Computed values

Formula & Symmetry & System & Method & Result \\
\hline
hexagonal TaWS$_{4}$ & P$\bar{6}$m2 & - & DFT-LDA & mean density of states in a window of roughly ±0.4 eV centred on E$_{F}$ 0.334 states/eV per atom \\
rutile VO$_{2}$ & - & neutral oxygen-site vacancy ($\mathrm{v_{O}}$), 24-atom cell & DFT (PBEsol) & mean density of states in a window of roughly ±0.4 eV centred on E$_{F}$ 0.567 states/eV per atom; near-E$_{F}$ spin polarization 48.15 %; net μ$_{spin}$ per cell 7.953 μB; largest local spin magnetic moment μ$_{spin}$ 1.008 μB \\